1. Mo$_{5}$Si$_{3}$ (I4/mcm), Si-rich by 0.2 at.%: PBEsol + dilute-defect thermodynamics (remark: the same calculation in r2SCAN missed its lab check on diffusion in compounds; a lower path may exist) effective activation energy for Mo-vacancy-mediated diffusion in the basal plane at 300 °C (formation + migration) 5.21 eV, effective activation energy for Si-vacancy-mediated diffusion in the basal plane at 300 °C (formation + migration) 8.27 eV, Arrhenius activation energy of D$_{⊥c}$ for the Mo antisite-vacancy pair at 300 °C, including defect formation and migration 9.29 eV, Arrhenius activation energy of D$_{⊥c}$ for the Si antisite-vacancy pair at 300 °C, including defect formation and migration 4.85 eV, Q$_{eff}$ for basal-plane diffusion via divacancies at 300 °C, E$_{f}$ + E$_{m}$ 6.00 eV